Simulation summary

## WSSe on ZrSe2
r2SCAN+rVV10 results
adhesion energy: 15.9 meV Å⁻²
interlayer distance: 3.47 angstrom
interface dipole: -0.115 eV

## Fm-3m SrS (100)/Pmc21 AlGaN2 (010) [wurtzite (10-10)]
r2SCAN+rVV10 with HSE06 band edges results
VBO (film relative to the substrate): 0.166 eV
CBO (film relative to the substrate): -0.807 eV

## Pm-3m ZrRh3 (110)/F-43m InAs (110), lattice match 2
r2SCAN+rVV10 results
remark: this method failed a lab check: work of separation
interfacial work of separation: 2.80 J/m^2

## F-43m LiZnP(110) on I-42m Cu2ZnGeSe4(001)
r2SCAN+rVV10 results
interfacial work of separation: 0.628 J/m^2
closest atomic contact across the interface: 2.27 angstrom
interface dipole: -0.401 eV

## Ge0.90625Si0.09375/Ge0.65625Si0.34375 interface on a (001) Si substrate
HSE06+SOC results
CBO (second layer relative to the first layer): -0.105 eV
VBO (first layer relative to the second layer): 0.261 eV
theoretical bandgap of the first layer: 0.513 eV
theoretical bandgap of the second layer: 0.668 eV

## P63/mmc RhTe (10-11)/Pnma SrZnO2 (100), lattice match 2
r2SCAN+rVV10 results
closest atomic contact across the interface: 2.05 angstrom
interface dipole: 0.853 eV

## Pnma CaZrO3(010) on P63/mmc InGaO3(11-20)
r2SCAN+rVV10 results
interfacial work of separation: 2.24 J/m^2
closest atomic contact across the interface: 1.94 angstrom
interface dipole: -1.94 eV

## C2/m As2Te3 (001)/I-42d CuGaS2 (110)
r2SCAN+rVV10 with HSE06 band edges results
VBO (film relative to the substrate): 0.562 eV
CBO (film relative to the substrate): -0.957 eV